rev-vdW-DF2 run on cubic NiP2 in Pa-3 (remark: not checked against measurements) finished: formation free energy at 200 °C with harmonic phonons, referenced to solid Ni and black phosphorus = -0.400 eV per atom, formation free energy at 300 °C with harmonic phonons, referenced to solid Ni and black phosphorus = -0.395 eV per atom, formation free energy at 400 °C with harmonic phonons, referenced to solid Ni and black phosphorus = -0.389 eV per atom
RPBE//rev-vdW-DF2 run on orthorhombic Ta3I7 in Cmce (remark: not checked against measurements) finished: harmonic formation free energy at 200 °C relative to solid Ta and gaseous I2 at 1 bar = -0.153 eV per atom, harmonic formation free energy at 300 °C relative to solid Ta and gaseous I2 at 1 bar = -0.094 eV per atom, harmonic formation free energy at 400 °C relative to solid Ta and gaseous I2 at 1 bar = -0.037 eV per atom
rev-vdW-DF2 run on monoclinic AlBr3 (aluminum bromide) in P2_1/c (remark: not checked against measurements) finished: harmonic formation free energy at 200 °C relative to solid Al and gaseous Br2 at 1 bar = -1.050 eV per atom, harmonic formation free energy at 300 °C relative to solid Al and gaseous Br2 at 1 bar = -0.996 eV per atom, harmonic formation free energy at 400 °C relative to solid Al and gaseous Br2 at 1 bar = -0.943 eV per atom
r2SCAN+rVV10//rev-vdW-DF2 run on D022 vanadium trialuminide in I4/mmm (remark: not checked against measurements) finished: harmonic formation free energy at 200 °C = -0.294 eV per atom, harmonic formation free energy at 300 °C = -0.286 eV per atom, harmonic formation free energy at 400 °C = -0.278 eV per atom
rev-vdW-DF2 run on orthorhombic Nb5B6 in Cmmm (remark: not checked against measurements) finished: harmonic formation free energy at 200 °C = -0.783 eV per atom, harmonic formation free energy at 300 °C = -0.779 eV per atom, harmonic formation free energy at 400 °C = -0.775 eV per atom
rev-vdW-DF2 run on tetragonal Ta4N5 in I4/m (remark: not checked against measurements) finished: harmonic formation free energy at 200 °C relative to solid Ta and gaseous N2 at 1 bar = -0.985 eV per atom, harmonic formation free energy at 300 °C relative to solid Ta and gaseous N2 at 1 bar = -0.933 eV per atom, harmonic formation free energy at 400 °C relative to solid Ta and gaseous N2 at 1 bar = -0.881 eV per atom
optB88-vdW//rev-vdW-DF2 run on rhombohedral MoF3 (molybdenum trifluoride) in R-3c (remark: not checked against measurements; has imaginary modes; open d shells are described poorly without a U) finished: harmonic formation free energy at 200 °C relative to solid Mo and gaseous F2 at 1 bar = -2.102 eV per atom, harmonic formation free energy at 300 °C relative to solid Mo and gaseous F2 at 1 bar = -2.045 eV per atom, harmonic formation free energy at 400 °C relative to solid Mo and gaseous F2 at 1 bar = -1.988 eV per atom
r2SCAN+rVV10//rev-vdW-DF2 run on orthorhombic NbI4 (niobium tetraiodide) in Cmc2_1 (remark: not checked against measurements) finished: harmonic formation free energy at 200 °C relative to solid Nb and gaseous I2 at 1 bar = -0.569 eV per atom, harmonic formation free energy at 300 °C relative to solid Nb and gaseous I2 at 1 bar = -0.505 eV per atom, harmonic formation free energy at 400 °C relative to solid Nb and gaseous I2 at 1 bar = -0.443 eV per atom
optB88-vdW//rev-vdW-DF2 run on cubic Sc2C3 in I-43d (remark: not checked against measurements; has imaginary modes) finished: harmonic formation free energy at 200 °C = -0.466 eV per atom, harmonic formation free energy at 300 °C = -0.472 eV per atom, harmonic formation free energy at 400 °C = -0.479 eV per atom
RPBE//rev-vdW-DF2 run on monoclinic PtI3 (platinum triiodide) in C2/c (remark: not checked against measurements) finished: harmonic formation free energy at 200 °C relative to solid Pt and gaseous I2 at 1 bar = 0.188 eV per atom, harmonic formation free energy at 300 °C relative to solid Pt and gaseous I2 at 1 bar = 0.247 eV per atom, harmonic formation free energy at 400 °C relative to solid Pt and gaseous I2 at 1 bar = 0.306 eV per atom
optB88-vdW//rev-vdW-DF2 run on C40 NbSi2 in P6422 (remark: not checked against measurements) finished: harmonic formation free energy at 200 °C = -0.396 eV per atom, harmonic formation free energy at 300 °C = -0.393 eV per atom, harmonic formation free energy at 400 °C = -0.389 eV per atom
rev-vdW-DF2 run on Ni23B6 in Fm-3m (remark: not checked against measurements) finished: harmonic formation free energy at 200 °C = -0.203 eV per atom, harmonic formation free energy at 300 °C = -0.205 eV per atom, harmonic formation free energy at 400 °C = -0.207 eV per atom
rev-vdW-DF2 run on fluorite-type niobium dihydride (remark: not checked against measurements) finished: harmonic formation free energy at 200 °C relative to solid Nb and gaseous H2 at 1 bar = 0.002 eV per atom, harmonic formation free energy at 300 °C relative to solid Nb and gaseous H2 at 1 bar = 0.051 eV per atom, harmonic formation free energy at 400 °C relative to solid Nb and gaseous H2 at 1 bar = 0.100 eV per atom
rev-vdW-DF2 run on tetragonal W2B (ditungsten boride) in I4/mcm (remark: not checked against measurements) finished: harmonic formation free energy at 200 °C = -0.280 eV per atom, harmonic formation free energy at 300 °C = -0.283 eV per atom, harmonic formation free energy at 400 °C = -0.286 eV per atom
optB88-vdW//rev-vdW-DF2 run on D022 niobium trialuminide (remark: not checked against measurements) finished: harmonic formation free energy at 200 °C = -0.383 eV per atom, harmonic formation free energy at 300 °C = -0.375 eV per atom, harmonic formation free energy at 400 °C = -0.367 eV per atom
rev-vdW-DF2 run on Th2S3-type titanium(III) oxide in Pnma (remark: not checked against measurements) finished: harmonic formation free energy at 200 °C relative to solid Ti and gaseous O2 at 1 bar = -2.783 eV per atom, harmonic formation free energy at 300 °C relative to solid Ti and gaseous O2 at 1 bar = -2.722 eV per atom, harmonic formation free energy at 400 °C relative to solid Ti and gaseous O2 at 1 bar = -2.661 eV per atom
RPBE//rev-vdW-DF2 run on B33 ZrAl (remark: not checked against measurements) finished: harmonic formation free energy at 200 °C = -0.446 eV per atom, harmonic formation free energy at 300 °C = -0.441 eV per atom, harmonic formation free energy at 400 °C = -0.436 eV per atom
optB88-vdW//rev-vdW-DF2 run on monoclinic WCl4 (tungsten tetrachloride) in C2/m (remark: not checked against measurements; has imaginary modes) finished: harmonic formation free energy at 200 °C relative to solid W and gaseous Cl2 at 1 bar = -0.769 eV per atom, harmonic formation free energy at 300 °C relative to solid W and gaseous Cl2 at 1 bar = -0.705 eV per atom, harmonic formation free energy at 400 °C relative to solid W and gaseous Cl2 at 1 bar = -0.642 eV per atom
rev-vdW-DF2 run on gamma′-Cu3Al (remark: not checked against measurements) finished: harmonic formation free energy at 200 °C = -0.187 eV per atom, harmonic formation free energy at 300 °C = -0.187 eV per atom, harmonic formation free energy at 400 °C = -0.186 eV per atom
rev-vdW-DF2 run on δ-Ni2Al3 (remark: not checked against measurements) finished: harmonic formation free energy at 200 °C = -0.604 eV per atom, harmonic formation free energy at 300 °C = -0.600 eV per atom, harmonic formation free energy at 400 °C = -0.596 eV per atom
r2SCAN+rVV10//rev-vdW-DF2 run on alpha-vanadium pentoxide (remark: not checked against measurements; has imaginary modes) finished: harmonic formation free energy at 200 °C relative to solid V and gaseous O2 at 1 bar = -2.168 eV per atom, harmonic formation free energy at 300 °C relative to solid V and gaseous O2 at 1 bar = -2.104 eV per atom, harmonic formation free energy at 400 °C relative to solid V and gaseous O2 at 1 bar = -2.040 eV per atom
r2SCAN+rVV10//rev-vdW-DF2 run on orthorhombic Ni3Si2 in Cmcm (remark: not checked against measurements) finished: harmonic formation free energy at 200 °C = -0.525 eV per atom, harmonic formation free energy at 300 °C = -0.528 eV per atom, harmonic formation free energy at 400 °C = -0.530 eV per atom
optB88-vdW//rev-vdW-DF2 run on orthorhombic Nb2B3 in Cmcm (remark: not checked against measurements) finished: harmonic formation free energy at 200 °C = -0.722 eV per atom, harmonic formation free energy at 300 °C = -0.719 eV per atom, harmonic formation free energy at 400 °C = -0.716 eV per atom
rev-vdW-DF2 run on Mo2N in I41/amd (remark: not checked against measurements; has imaginary modes) finished: harmonic formation free energy at 200 °C relative to solid Mo and gaseous N2 at 1 bar = -0.258 eV per atom, harmonic formation free energy at 300 °C relative to solid Mo and gaseous N2 at 1 bar = -0.232 eV per atom, harmonic formation free energy at 400 °C relative to solid Mo and gaseous N2 at 1 bar = -0.207 eV per atom